DFT results

Ba7GdZr2Ti6O23N [#8] was studied in r2SCAN meta-GGA, where its mass density equals 6.07 g/cm3, its energy relative to competing phases equals 38 meV/atom and its energy of cohesion equals 6.56 eV per atom. Within r2SCAN meta-GGA, ZrTaBC [#63] is found to have a modulus of rigidity (G) of 169 GPa and an E of 415 GPa. KIr2As2 [#139] was studied in r2SCAN meta-GGA, where its volume equals 21.6 Å³ per atom. Within r2SCAN+rVV10, CsMo3Te3 [#176] is found to have a modulus of rigidity (G) of 18 GPa and an E of 46 GPa.